Within CCSD(T)//ωB97X-D3(BJ), the gas-phase dissociation PtCl2(CO) → PtCl(CO) + Cl (remark: not checked against measurements) is found to have a BDE at 0 K of 2.55 eV.
Within CCSD(T)//ωB97X-D3(BJ), the gas-phase dissociation SiMe2(iPr) → SiMe2 + iPr (remark: not checked against measurements) is found to have a BDE at 0 K of 2.36 eV.
Within CCSD(T)//ωB97X-D3(BJ), the gas-phase dissociation GeH2 → GeH + H (remark: not checked against measurements) is found to have a BDE at 0 K of 2.92 eV.
the splitting of a free SnO(OH)₂ molecule into neutral Sn(OH)₂ and O fragments was studied in ωB97M-V//ωB97X-D3(BJ) (remark: not checked against measurements), where its BDE at 0 K equals 2.30 eV.
the splitting of a free WH₅ molecule into neutral WH₄ and H fragments was studied in ωB97M-V//ωB97X-D3(BJ) (remark: not checked against measurements), where its BDE at 0 K equals 2.28 eV.
Within B2GP-PLYP-D3(BJ)//ωB97X-D3(BJ), the gas-phase dissociation tBuOH → tBu + OH (parent molecule: tert-butanol) (remark: not checked against measurements) is found to have a BDE at 0 K of 3.94 eV.
Within ωB97M-V//ωB97X-D3(BJ), the splitting of a free InFCl₂ molecule into neutral InCl₂ and F fragments (remark: not checked against measurements) is found to have a BDE at 0 K of 4.49 eV.
the splitting of a free LuBr₂ molecule into neutral LuBr and Br fragments was studied in CCSD(T)//ωB97X-D3(BJ) (remark: not checked against measurements), where its BDE at 0 K equals 3.72 eV.